Calculations on Tl₄MgCl₆ in Im3̄m with r2SCAN+rVV10 yield a bulk modulus of 17 GPa. Calculations on NaTlO₂ in R3̄m with DFT-r2SCAN yield a formation energy of -1.21 eV/atom. With r2SCAN+rVV10, we obtain for Cu₃HgI₃ in C2/m a volume of 30.3 Å³/atom. With Boltzmann equation in r2SCAN+U, with Mn's mass set to 24, we obtain for tetragonal spinel Mn₂TiO₄ (temperature: 300, grain: 50, mass of: Mn, mass: 24.0) a mean width of the phonons, as a share of their frequency, at 300 K by the Boltzmann equation in r2SCAN+U, with one element's mass changed of 2.74 %, a share of the lattice thermal conductivity that is tunnelling between modes at 300 K by the Boltzmann equation in r2SCAN+U, with one element's mass changed of 10.66 %, a share of the heat-carrying phonons' scattering that is by four-phonon collisions at 300 K by the Boltzmann equation in r2SCAN+U, with one element's mass changed of 5.2 % and a free path beyond which half of the heat is carried at 300 K by the Boltzmann equation in r2SCAN+U, with one element's mass changed of 82.5 nm. Calculations on SrCu₃O₄ in Pm3̄n (temperature: 300) with Boltzmann equation in the hybrid HSE06 yield a mean width of the phonons, as a share of their frequency, at 300 K by the Boltzmann equation in HSE06 of 2.00 %. Calculations on HgSnAs₂ in I4̄2d with HSE06+D3 yield a volume of 27.2 Å³/atom. Calculations on Zr₅O₂ in C2/m with DFT-r2SCAN yield a resistivity at 300 K of 64.8 μΩ cm. Calculations on K₂PtO₂ in Immm with HSE06+D3 yield a calculated least direct gap of 3.25 eV, a density of 6.21 g/cm³ and an energy above competing phases of 19 meV/atom. Calculations on Sc₄Bi₂O in I4/mmm with r2SCAN, for the best-conducting or the mean polarisation (remark: above a zero of ε1 at 0.53 eV that is too damped to count) yield an energy of the lowest plasmon for the best-conducting or the mean polarisation of 15.35 eV. Calculations on CuHg₂GaS₄ in I4̄ with r2SCAN+rVV10 yield a lattice thermal conductivity along a at 300 K by the Boltzmann equation in r2SCAN of 0.92 W/(m K), a lattice thermal conductivity along b at 300 K by the Boltzmann equation in r2SCAN of 0.92 W/(m K), a lattice thermal conductivity along c at 300 K by the Boltzmann equation in r2SCAN of 0.75 W/(m K), a free path beyond which half of the heat is carried at 300 K by the Boltzmann equation in r2SCAN of 16.3 nm, a mean lattice thermal conductivity with one isotope of each element at 300 K by the Boltzmann equation in r2SCAN of 0.87 W/(m K) and a share of the heat-carrying phonons' scattering that is by four-phonon collisions at 300 K by the Boltzmann equation in r2SCAN of 41.8 %. With r2SCAN+rVV10, we obtain for RbVO₃ in Pbcm a formation energy of -2.57 eV/atom. With DFT-PBEsol, we obtain for B2 NiAl in Pm-3m a formation energy of -0.67 eV/atom. In the lab, it shows a formation enthalpy of -0.6141 eV/atom (β). With r2SCAN+rVV10, we obtain for TlSn₂Te₃ in P3̄m1 a plasma frequency along a of 3.36 eV, a plasma frequency along b of 3.36 eV, a plasma frequency along c of 3.69 eV and a highest plasma frequency of any direction of 3.69 eV. Calculations on KSbB2O6 in Cc (gap: HSE06, wavelength: 589, thickness: 500) with r2SCAN with independent particles and HSE06's gap, at long wavelengths yield a long-wave refractive index by independent particles of 1.67 and a long-wave birefringence by independent particles of 0.082. Calculations on Ca₄Sb₂Te in I4̄2d with DFT-HSE06 yield a calculated least direct gap of 2.10 eV. With DFT-r2SCAN, we obtain for KCO₂N₅ in P2₁/c a density of 2.01 g/cm³, an energy above competing phases of 636 meV/atom and a cohesive energy of 4.37 eV/atom. Calculations on ZnInGaTe4 in I-4 with DFT-r2SCAN yield a shear modulus of 19 GPa and a Young's modulus of 47 GPa. Calculations on RhPBr₂ in C2/m with HSE06+D3 yield a calculated least direct gap of 0.97 eV, a density of 5.43 g/cm³ and an energy above competing phases of 275 meV/atom. With DFT-HSE06, we obtain for Ag2CuAsO4 in P1 a calculated band gap of 1.05 eV. With DFT-r2SCAN, we obtain for K2Te in Fm-3m a lattice thermal conductivity along a at 300 K by the Boltzmann equation in r2SCAN of 2.52 W/(m K), a lattice thermal conductivity along b at 300 K by the Boltzmann equation in r2SCAN of 2.52 W/(m K), a lattice thermal conductivity along c at 300 K by the Boltzmann equation in r2SCAN of 2.52 W/(m K), a free path beyond which half of the heat is carried at 300 K by the Boltzmann equation in r2SCAN of 19.6 nm, a mean lattice thermal conductivity with one isotope of each element at 300 K by the Boltzmann equation in r2SCAN of 2.54 W/(m K) and a share of the heat-carrying phonons' scattering that is by four-phonon collisions at 300 K by the Boltzmann equation in r2SCAN of 14.0 %. Calculations on Zr₃Ru₄In in Im3̄m with r2SCAN, for its lowest face yield a surface energy of 2.22 J/m² and a work function of 4.41 eV. With DFT-HSE06, we obtain for LaWN3 in R3c a formation energy of -1.03 eV/atom. Calculations on Ag₂CdSnTe₃S in Cm with DFT-HSE06 yield a calculated band gap of 0.61 eV. Calculations on In₅Te₃ in Cmcm with r2SCAN+rVV10 yield a density of 6.71 g/cm³, an energy above competing phases of 114 meV/atom, a cohesive energy of 2.81 eV/atom and a states at Fermi level of 0.32 per eV per atom.